tetradymite-type Sb2SeTe2, 2D form, 2-layer slab by DFT (LDA) → ionization energy 5.00 eV
calcium beryllium germanide CaBe2Ge2 (P4/nmm, #129), (1 0 0) facet, 3.9 Å thick by DFT (LDA) → mean distance to the nearest neighbour 2.353 Å, distance between the film's outermost nuclei 2.269 Å, shortest distance between two atoms 2.187 Å
cadmium mercury zinc telluride CdHgZnTe3 (P3m1, #156), neutral Vac_Te (next to 3 Hg and 1 Zn), vs. pure elements, 24 atoms/cell by DFT-PBEsol → formation energy 1.61 eV
gallium aluminum phosphide Ga4AlP5 (I-4m2, #119) by DFT-PBEsol → lattice constant a 3.850 Å, lattice constant c 27.20 Å, density 3.795 g/cm³, mean distance to the nearest neighbour 2.356 Å, shortest distance between two atoms 2.355 Å
hafnium zirconium molybdenum carbide HfZr2MoC4 (Cm, #8), (0 1 0) facet, 8.1 Å thick by PET-OMAD-S (machine-learned potential) → surface energy 3.12 J/m²
titanium iridium platinum silicide Ti2IrPtSi4 (Pm, #6), Hf_Ti (site 2 of 2), sublattice concentration 1/8 by DFT-PBEsol → substitution energy 0.36 eV
Y-In compound YIn3, (111)-cut slab, approx. thickness 11 Å, Tl instead of the outermost In by DFT-PBE → work function 3.81 eV
full-Heusler VMn2Al by DFT-PBEsol (remark: doubtful) → lattice constant a 5.742 Å; vs measured: a = 5.875 Å (L21)